Q: What does PET-OMAD-S (machine-learned potential) give for monoclinic TiZrSi2 (P2_1/m, #11) (remark: without LO-TO splitting)?
A: The maximum zone-center phonon frequency (no LO-TO splitting) is 421 cm^-1.